Computed values

At the r2SCAN+rVV10 level, polar Pca2₁ HfO$_{2}$ containing Nd on 6.25% of cation sites together with compensating O-site vacancies on 1.56% of O sites (ε = +2% (biaxial), (111) film, Hf$_{30}$Nd$_{2}$O$_{63}$ SQS supercell, uniform P reversal, oxygen moving across the cation planes via a Pbcm structure) (remark: not checked against measurements) shows an energy barrier to polarisation reversal, ΔE$_{b}$ of 164.5 meV per formula unit, an end-point energy difference of the switching path (final minus initial) at fixed dopant arrangement of -0.1 meV per formula unit, a spontaneous polarization P$_{s}$ (half the switched charge along c) of 70.0 μC/cm² and a spontaneous polarization along the film normal of 39.8 μC/cm².
According to HSE06 ΔSCF, an O atom (bonded to 2 Si at 1.66 to 1.85 Å and 1 Ga at 1.93 Å; 4.0 Å from the defect's centre; 0.5 Å into the amorphous SiO2 from the interface) at an O vacancy (charge +2; 1.4 Å into the amorphous SiO2 from the interface) in a stack of SiO2 on GaN(1-100) (remark: atoms' shifts narrowly missed their lab check; one small model of the interface; not converged with the cell's size) has an O 1s chemical shift from the average binding energy in the bulk-like region of the amorphous SiO$_{2}$ in the absence of the defect of 1.18 eV.
According to harmonic transition-state theory on optB88-vdW//rev-vdW-DF2, the reaction Rh(acac)(cod)* + O* → Rh(cod)* + CH3C(O)2CHC(CH3)O* on Rh(100) (acac: acetylacetonate, cod: 1,5-cyclooctadiene) (remark: the same calculation in rev-vdW-DF2 missed its lab check on barriers; only an estimate, as no saddle converged) has a log10(k$_{f}$/s⁻¹) at 200 °C, per site at unit coverages of 4.8, a log10(k$_{f}$/s⁻¹) at 300 °C, per site at unit coverages of 6.1, a log10(k$_{f}$/s⁻¹) at 400 °C, per site at unit coverages of 7.0 and a log10 of the reverse rate coefficient in s⁻¹ per surface site at 300 °C, for unit coverages of the reacting species of 8.8.
According to PBE0-D3(BJ)/SMD//B3LYP-D4, the aqueous cleavage of the Si-O bond of Si(OSi(OH)3)F2-OSi(OH)3 (a cluster model of SiO2) by HF2⁻ (microsolvated by 3 extra waters, 1 mol/L etchant, associative route) (remark: this method missed its lab check; in ωB97M-V/SMD it lies below a neighboring minimum, so is no barrier from that side) has a ΔG(TS3, H transfer) vs. separated reactants at 25 °C of 1.0 kJ mol⁻¹.
At the PBEsol on HSE06 geometries level, the La-Ca pair (La$_{Al}$–Ca$_{Al}$) in alpha-Al$_{2}$O$_{3}$ (R$\bar{3}$c) (charge 0, spin 1/2, about C1 symmetry, nucleus: Ca with 6 O at 2.03 to 2.47 Å, part of the defect, 2.47 Å from the atom with the most spin) shows a quadrupole coupling constant e²qQ/h of ⁴³Ca of -5.96 MHz and a Voronoi atomic spin population ρ of -0.002 electrons.
At the HSE06 on r2SCAN geometries level, an O atom (bonded to 2 In and 1 Ga; 2.01 Å from the defect) at interstitial H (charge +1; as a hydroxyl; nearest metals Ga at 2.3 Å, Ga at 2.6 Å, In at 2.6 Å, In at 3.0 Å and Ga at 3.0 Å) in amorphous In-Ga-Zn oxide (In:Ga:Zn = 2:3:1) (remark: such values missed their lab check; a learned potential made the glass) shows an oxygen-17 quadrupolar coupling C_Q of 5.50 MHz.
According to HSE06 on r2SCAN geometries, an O atom (bonded to 2 In and 1 Ga at 1.82 to 2.12 Å) in amorphous In-Ga-Zn oxide (In:Ga:Zn = 3:1:1) (defect-free, quenched sample 7) (remark: such values missed their lab check; a learned potential made the glass) has an oxygen-17 quadrupolar coupling C_Q of 5.55 MHz.
According to HSE, a Rh-for-Mg substitution in rutile MgF$_{2}$ has a Rh–F nearest-neighbour bond length for charge +2 of 1.88 Å, an off-center distance of the Rh dopant, charge state +2 of 0.01 Å, a Rh–F nearest-neighbour bond length for charge +1 of 1.97 Å, an off-center distance of the Rh dopant, charge state +1 of 0.01 Å, a Rh–F nearest-neighbour bond length for charge 0 of 2.02 Å and an off-center distance of the Rh dopant, charge state 0 of 0.01 Å.
According to PBEsol on HSE06 geometries, La on Zr's site next to Y on Zr's site in HfZrO4 (Pc) (polar orthorhombic phase, Hf and Zr in alternate (001) planes, charge -1, spin 1/2, about C1 symmetry, nucleus: Zr with 7 O at 2.05 to 2.21 Å, 3.11 Å from the atom with the most spin) (remark: this charge is never the stable one; the isotropic part is numerically unsure by about 3 MHz; the isotropic part lacks core polarization) has an a$_{iso}$(⁹¹Zr) of 4.33 MHz.
According to HSE, Cd on Hf's site in HfSiO4 (I41/amd) (remark: the host's gap may be too narrow) has an ε(2-/0) − E$_{v}$ of 1.01 eV and an E$_{c}$ − ε(2-/0) of 6.23 eV.
At the RPBE//rev-vdW-DF2 level, the reaction Ti(HN(CH3)2)(N(CH3)2)2CpN* → Ti(N(CH3)2)2CpN* + HN(CH3)2* on N/Ti-terminated TiN(100) (remark: this method puts whole depositions too far uphill) shows a ΔE of reaction with adsorbates at infinite separation of -0.36 eV.
At the rev-vdW-DF2//r2SCAN+rVV10 level, MoF$_{6}$ on Si$_{0.5}$Ge$_{0.5}$(100) where every dimer has OH on its Si atom and H on its Ge atom, these alternating sides along the row (adsorbed without dissociation, 0.82/nm²) (remark: not checked against measurements; the gap nearly closes, so it's sensitive to the cell and method; one random arrangement of the alloy; at best metastable, as a reacted form is lower in r2SCAN+rVV10) shows an E$_{ad}$ (negative values indicate attraction to the surface) of -0.88 eV.
At the HISS level, Si dangling bond back-bonded to two Si and one O near the HfO$_{2}$/Si(001) interface (0.4 Å into the Si from interface 1, the upper (001) face of Si against HfO2, total charge 0, reaction: Si-F + H2O → Si-OH + HF) (remark: one path at one site in one model; an end point may not be fully relaxed; more than one step, with one saddle converged; not checked against measurements) shows a forward barrier height of 0.83 eV.
At the harmonic transition-state theory on RPBE//rev-vdW-DF2 level, the dissociation of adsorbed SiF$_{2}$ into adsorbed SiF and F on Ir(100) shows a log10 of the forward rate constant in s⁻¹ at 200 °C of 2.3, a log10 of the forward rate constant in s⁻¹ at 300 °C of 4.1, a log10 of the forward rate constant in s⁻¹ at 400 °C of 5.4, a log10 of the reverse rate coefficient in s⁻¹ per surface site at 300 °C, for unit coverages of the reacting species of 7.9 and a log10 of the reactive sticking coefficient at 300 °C of 0.0.
At the transition-state theory on PBEsol with r2SCAN+rVV10's prefactor level, a single Au adatom on Al(111) with both in-plane lattice constants reduced by 3% (remark: not checked against measurements; only a scale, as the barrier is under 3 kT) shows a single-path hopping rate in the most favorable direction at 100 °C of 6.9e+10 s⁻¹, a single-path hopping rate in the most favorable direction at 250 °C of 1.6e+11 s⁻¹ and a single-path hopping rate in the most favorable direction at 400 °C of 2.5e+11 s⁻¹.
At the r2SCAN+rVV10//rev-vdW-DF2 level, MoF$_{5}$* → MoF$_{4}$* + F* on the Si-terminated Mo$_{3}$Si(110) surface with 3.0 N(CH$_{3}$)$_{2}$/nm² preadsorbed (1.35 nm² of surface per periodic cell) (remark: the same calculation in rev-vdW-DF2 missed its lab check on clean surfaces' barriers; the layer rearranges into a higher form than its reference, and a lower one may exist) shows an E$_{a}$ from the adsorbed reactant of 0.48 eV, a transition-state energy referenced to the vapour-phase reactant of -2.45 eV and a coverage-induced shift of the transition-state energy from its clean-surface value, both relative to the gas phase of 0.45 eV.